| Crystal | Space group | Functional | Result | measured |
|---|---|---|---|---|
| HgAl₂Te₄ | I4̄, #82 | HSEsol | computed least direct gap 1.95 eV; computed band gap with spin-orbit coupling 1.63 eV; density 5.75 g/cm³; energy above competing phases -29 meV/atom | density 5.81 g/cm³ (defect chalcopyrite, structure assignment marked uncertain) |
| sodium metaborate | P2₁/c, #14 | r2SCAN meta-GGA | density 2.65 g/cm³; energy above competing phases 42 meV/atom; cohesive energy 5.63 eV/atom | NaBO2 (hexagonal, R-3c): density 2.464 g/cm³ |
| Hg₃Au₂S₄ | P1̄, #2 | r2SCAN+rVV10 | volume 25.9 Å³ per atom | - |
| RbClF₂ | I4/mcm, #140 | HSE06 hybrid DFT | computed band gap 5.15 eV | - |